First-principles data

baddeleyite-type hafnia, nearest-neighbor Sn_Hf–C_O pair, on the O site with 4 Hf neighbours at a mean 2.20 Å, net spin 1 μB at charge -1 and 0 μB at charge -2 by r2SCAN (remark: one charge is never the lowest (negative U); this method missed its lab check) → double acceptor level (-/2-) above E_v 2.31 eV, double acceptor level (-/2-) below E_c 2.27 eV